DFT results

optB88-vdW//rev-vdW-DF2 gives the reaction RuO(MeCp)* → Ru(MeCp)* + O* on Ru(0001) (remark: this method puts whole depositions too far uphill) a reaction energy (each species adsorbed separately) of -0.65 eV.
transition-state theory on optB88-vdW//r2SCAN+rVV10 gives the reaction [C6H6N]* + Ru(tmm)(CO)3 → [C6H6N]Ru(tmm)(CO)2* + CO (Ru(tmm)(CO)3 = tricarbonyl(trimethylenemethane)ruthenium) at a full inhibitor layer of aniline (bound by aniline + OH* → C6H6N* + H2O; 3.9 per nm²) on a-Ta₂O₅ with an OH site density of 4.7 sites/nm² (supercell area 1.27 nm², p_gas = 10 Pa) (remark: not checked against measurements; one patch of a glass that a learned potential made; the slab has a lower form; with estimated vibrations) a log10 of the net rate per site in s⁻¹, ignoring competing reactions (150 °C) of -22.1, a log10 of the net rate per site in s⁻¹, ignoring competing reactions (250 °C) of -18.0 and a log10 of the net rate per site in s⁻¹, ignoring competing reactions (350 °C) of -15.2.
PBEsol gives the band of the Si-H stretch of SiH bonded to three Si (4 modes per cell) at the reacting site before the step Si-H* + MoO2Cl2 → Si-MoO2Cl* + HCl on H–Si(111) (one Si–H bond per surface Si) (cell area 1.2 nm²) (remark: not checked against measurements; rough, from few k-points) an infrared intensity (per cell, summed over both in-plane directions) of 0.0 km/mol.
PBE0-D3(BJ)//ωB97X-D3(BJ) predicts that the gas-phase dissociative ionization e⁻ + Ge(allyl)Me3 → GeMe3 + allyl⁺ + 2 e⁻ (remark: not checked against measurements) has a thermochemical threshold energy at 0 K of 10.85 eV.
HSE06-D3(BJ)//r2SCAN+rVV10 predicts that the reaction Sc* + 3 F* + Si(CH3)3(OCH3)(g) → Sc vacancy + ScF2(OCH3)(g) + SiF(CH3)3(g) at a top Sc atom (originally bonded to 5 F) on fivefold site of ScF₃(100) (1.62 nm² surface cell) (remark: r2SCAN+rVV10 missed its lab check on which materials etch; the vacancy's form may be peculiar to r2SCAN+rVV10) has an overall reaction energy per atom removed of 5.78 eV.
r2SCAN+rVV10//rev-vdW-DF2 predicts that hydrogen transfer to the surface (SiH₂I₂* → SiHI₂* + H*) on tetragonal MoSi₂(112) with Si termination and an initial Si adatom density of 16.9 nm⁻² (surface cell area 1.24 nm²) (remark: the same calculation in rev-vdW-DF2 missed its lab check on clean surfaces' barriers; the surface itself rearranges; the layer rearranges into a lower form than its reference; the layer has a lower arrangement that the search missed; counts from the reactant's rearranged layer; a lower path, on which other bonds change too, may exist) has an activation barrier from the adsorbed reactant of 0.35 eV and a reverse activation barrier from the separately adsorbed products of 1.96 eV.
HSE06 on r2SCAN geometries gives a Ga atom (bonded to 5 O; 3.08 Å from the defect) at interstitial H (charge -1; as H on metal; nearest metals Zn at 1.6 Å, In at 2.0 Å, Zn at 3.0 Å, Ga at 3.1 Å and Zn at 3.2 Å) in non-crystalline In–Ga–Zn oxide with [In]:[Ga]:[Zn] = 5:1:6 (remark: such values missed their lab check; a learned potential made the glass; usually not the lowest form at this charge; the sign means little, as η is near 1) a quadrupole coupling C_Q of ⁷¹Ga of -14.5 MHz.
LDA gives perovskite BaTiO3 with 6 Hf for Ti in 8 formula units (one quasi-random cell, stress-free, space group Pmc21, pseudocubic axes a ≤ b ≤ c) (remark: not checked against measurements; its symmetry isn't settled) a lattice constant a of 4.072 Å, a lattice constant b of 4.080 Å, a lattice constant c of 4.110 Å, a volume per formula unit of 68.29 Å³ and a mean bond angle at the anions that join octahedra of 175.1 degrees.
DLPNO-CCSD(T)/CBS//B3LYP-D4 plus ωB97M-V/SMD solvation gives the Si(OH)F₂-OSiH₃ + 2 HF reaction (aqueous, Si-O cleavage, SiO₂ cluster model) (reactants plus 3 explicit H2O, preformed etchant complex conc. 1 M, associative mechanism) (remark: this method missed its lab check; in ωB97M-V/SMD it lies below a neighboring minimum, so is no barrier from that side) a Gibbs energy of the third transition state relative to the separated reactants (4 H transfers, 25 °C) of 36.1 kJ/mol and a Gibbs energy of the fifth transition state relative to the separated reactants (H transfer, 25 °C) of 6.6 kJ/mol.
HSE06 predicts that a V_Ga center in GaN (gallium nitride) (lowest formation energy configuration for each q) (remark: the spin is unsure; not checked against measurements) has a change in formation energy at a hydrostatic volume change of -1.5% (charge +1, Fermi level at the valence band top) of 122 meV, a change in formation energy at a hydrostatic volume change of +1.5% (charge +1, Fermi level at the valence band top) of -133 meV, a change in formation energy at -2% biaxial strain in the (001) plane (charge +1, Fermi level at the valence band top) of 243 meV, a change in formation energy at +2% biaxial strain in the (001) plane (charge +1, Fermi level at the valence band top) of -217 meV, a change in formation energy at -1% strain under uniaxial stress along [100] in the most favourable orientation (charge +1, Fermi level at the valence band top) of 81 meV and a change in formation energy at +1% strain under uniaxial stress along [100] in the most favourable orientation (charge +1, Fermi level at the valence band top) of -20 meV.
one-shot HSE06 on r2SCAN+rVV10 orbitals and geometries predicts that a free-standing (101) film of 2 cation layers cut from rutile (P42/mnm) GeO2 (bare) (remark: not checked against measurements; the film left that phase as it relaxed, and what it became depends on the search; the k-mesh can miss a band edge) has an ionisation energy (mean of both faces) of 9.39 eV, an electron affinity (mean of both faces) of 4.16 eV and a computed band gap (counting any surface states) of 5.23 eV.
r2SCAN+rVV10//rev-vdW-DF2 gives the reaction Al(CH3CH(CH2)CH3)2(CH3O)* → Al(CH3CH(CH2)CH3)2* + CH3O* on Al-terminated Al3Ta(110) (remark: the same calculation in rev-vdW-DF2 missed its lab check; a bond is so stretched that an adsorbate may be little more than its pieces) an activation barrier from the adsorbed reactant of 0.89 eV.
r2SCAN gives the C11b WSi₂ (323) twin boundary (remark: not checked against measurements) a work of separation of 3.55 J/m².
PBE0-D3(BJ)//ωB97X-D3(BJ) predicts that dissociative electron capture by B(OH)₃ in the gas phase giving B(OH)₂ + OH⁻ (remark: not checked against measurements) has a thermochemical threshold energy at 0 K of 4.53 eV.
rev-vdW-DF2 predicts that H(ads) on Mo(110) predosed with Cl to 7.1 atoms per nm² (surface cell area 1.12 nm²) (remark: this method missed its lab check on clean surfaces) has a formation energy (against H2(g)) of -0.27 eV and a change in adsorption energy from the clean surface (positive if weaker) of 0.44 eV.
rev-vdW-DF2 predicts that the sublimation 1/2 Ga2(NHtBu)2Cl4(s) → GaC4Cl2H10N(g) (molecular solid, space group: P21/c, formula units per primitive cell: 2) (remark: this method missed its lab check on differences between like compounds; probably too high, as the crystal has no thermal expansion or disorder; a very soft mode may overstate the entropy and pressure) has a sublimation entropy at 298 K and 1 bar of 229 J/(mol K).